Al2AsSb in P-4m2, No. 115, Br at the Sb position, ordered alloy | DD-RSH-CAM | distance from the Br atom to its nearest neighbour, Al (charge 0) 2.45 Å | displacement of the Br atom from the lattice site (charge 0) 0.96 Å
reaction Ti(N(CH3)2)3(Cp)* + H* → Ti(N(CH3)2)2(Cp)* + HN(CH3)2* on Si-terminated C54-TiSi2(111) precovered with 13.2 H per nm², in-plane cell area 1.82 nm² | r2SCAN+rVV10//rev-vdW-DF2 (remark: the same calculation in rev-vdW-DF2 missed its lab check on clean surfaces' barriers; the surface itself rearranges; the layer rearranges into a lower form than its reference; the layer has a lower arrangement that the search missed; the barrier may be too high, as the path starts above the reactants' lowest state; the layer rearranges into a higher form than its reference, and a lower one may exist; the search may have missed a lower arrangement of the layer; may include a further rebuilding of the surface; the barrier may be too low, as DFT didn't follow the whole path; a lower path may have been missed; DFT didn't follow the whole path) | activation barrier from the separately adsorbed reactants 3.29 eV
amorphous Nb2O5, reaction Nb-O + CH3OH → Nb-OCH3 + H-O of one molecule with one Nb-O bond, at one 1.83 Å bond picked as typical, with the attacked Nb bonded to 5 O, and the leaving O to 2 Nb at an angle of 136° to the bond | r2SCAN on r2SCAN+rVV10 geometries (remark: not checked against measurements; a learned potential made the glass; other bonds change too; the search is unsure in glasses with a metal; includes a lasting rearrangement of the glass) | energy of the molecule beside the bond before it reacts (relative to the free gas and the empty glass) 0.10 eV
rock salt Zn0.67Mg0.33O with La on 8.33% of the cation sites and compensating vacancies on 4.17% of the cation sites, stress-free, one quasi-random Zn26Mg16La4O48 cell | r2SCAN+rVV10 (remark: not checked against measurements) | lattice constant a 4.344 Å
otherwise H-passivated (110) surface of Si, band of the bend of SiH bonded to three Si (4 modes per cell) beside the reacting site before the step PH3(g) → PH2* + H* (at two bonded surface atoms (bare Ge and bare Ge)), in-plane cell area of 1.3 nm² | r2SCAN+rVV10 | harmonic wavenumber of the band's lowest mode 618 cm-1 | harmonic wavenumber of the band's highest mode 635 cm-1
zinc-blende boron monoarsenide, H at an interstitial site paired with Be at the B position, charge 0, atom: Be with 1 H at 1.40 Å and 4 As at 2.10 to 2.44 Å, part of the defect | PBEsol ΔSCF on r2SCAN geometries (remark: such values missed their lab check, which had only other elements; one k-point can split like atoms by about 0.3 eV) | core-level Be 1s binding-energy shift (relative to Be on B's site at charge -1) 1.18 eV
amorphous SiO2 with 1.4 free OH groups per nm², one impact of a neutral 25 eV Ne atom, normal incidence, impact line 0.34 Å from an O atom 0.6 Å below the top and 1.46 Å from a Si atom 1.2 Å below the top, slab at 0 K | r2SCAN molecular dynamics (remark: not checked against measurements; one trajectory, not a mean; a learned potential made the glass) | number of the slab's bonds left broken (between the atoms that remain, after relaxing) 2 | number of new bonds in the slab (between the atoms that remain, after relaxing) 1
a-In-Zn-O (cation ratio In:Zn = 1:1), O atom (neighbours Zn at 1.90 Å (which has 4 O), Zn at 1.91 Å (4 O), Zn at 1.94 Å (4 O), Zn at 2.36 Å (5 O)), non-defective cell, melt-quench realization 5, spectrum broadened by 1 eV, photon energies calibrated using the experimental ZnO peak | LAK with a full core hole on r2SCAN geometries (remark: such values missed their lab check; a learned potential made the glass) | onset of the O K-edge absorption (where the cross-section reaches 0.25 Mb) 531.88 eV | centroid of the O K-edge absorption (over 528 to 548 eV) 538.65 eV | peak energy of the O K-edge absorption (1st of 4 peaks) 534.6 eV | peak energy of the O K-edge absorption (2nd of 4 peaks) 538.3 eV | peak energy of the O K-edge absorption (3rd of 4 peaks) 541.3 eV | peak energy of the O K-edge absorption (4th of 4 peaks) 544.7 eV
2H-molybdenum(IV) selenide in P6_3/mmc, No. 194, Ni at the Mo position | r2SCAN+rVV10 with HSE06 band edges (remark: a charge may not be stable; this method missed its lab check) | lowest stable charge -2 e
chd adsorbed on Ru(0001) precovered with 1.9 (Cp) per nm², 1.59 nm² cell, chd: 1,3-cyclohexadiene | RPBE//rev-vdW-DF2 (remark: the same calculation in rev-vdW-DF2 missed its lab check on clean surfaces) | adsorption energy (negative if bound) -0.07 eV
the reaction HI* → H* + I* on Ir(111) precovered with 1.9 (MeCp) per nm², 1.61 nm² cell | harmonic transition-state theory on RPBE//rev-vdW-DF2 (remark: the saddle is mainly another motion than the bond's breaking; the reactant is unbound in this method, so this means little) | log10 of the forward rate constant in s⁻¹ (200 °C) 10.8 | log10 of the forward rate constant in s⁻¹ (300 °C) 11.2 | log10 of the forward rate constant in s⁻¹ (400 °C) 11.4
rhombohedral lanthanum aluminium oxide, Cr at the Al position, total magnetic moment 2 μB for q = +1 and 3 μB for q = 0 | HSE06 (remark: such values missed their lab check) | relaxation energy (charge +1, from the geometry of charge 0) 0.94 eV | Huang Rhys factor (charge +1, from the geometry of charge 0) 18 | effective phonon energy (charge +1, along the +1/0 configuration coordinate) 44 meV | relaxation energy (charge 0, from the geometry of charge +1) 1.01 eV | Huang Rhys factor (charge 0, from the geometry of charge +1) 20 | effective phonon energy (charge 0, along the +1/0 configuration coordinate) 44 meV
interstitial O in amorphous In-Ga-Zn oxide (In:Ga:Zn = 1:2:1), at a site where it rests at charge 0 as a peroxide ion, with O bonded to Ga at 1.93 Å, Zn at 1.99 Å, and O bonded to Ga at 1.84 Å, Fermi level at the conduction band minimum, against ½O2 | DD-PBE0 (remark: a learned potential made the glass; not checked against measurements, and a related check on crystals missed; one site in one model) | formation energy (charge 0) 0.80 eV | formation energy (charge -2) -2.43 eV
aqueous-phase [Fe(C2H4NO2)(OH)(H2O)3], octahedral, quintet, ligand bound by 1 amine N and 1 carboxyl O; ligand, in any protonation state: glycinate | ωB97M-V/SMD//B3LYP-D4 with 12 explicit outer waters | total intrinsic atomic orbital charge on the outer waters -0.05 e
amorphous InGaZnO4 (cooled at 3 K/ps), Ga atom (bonded to 4 O at 1.81 to 1.93 Å), defect-free, quenched sample 6 | r2SCAN (remark: such values missed their lab check; a learned potential made the glass) | quadrupole coupling C_Q of ⁷¹Ga -22.6 MHz | field-gradient asymmetry η 0.76
Ni3Si (trinickel silicide) in Pm-3m, No. 221, vacancy-mediated migration of K, substitutional on the Ni site, paired with V_Ni | r2SCAN (remark: not checked against measurements; activation energies built on it missed their lab check) | migration barrier (in all three dimensions) 2.52 eV | top of the highest hop in which the guest moves (above the lowest guest-vacancy pair) 2.52 eV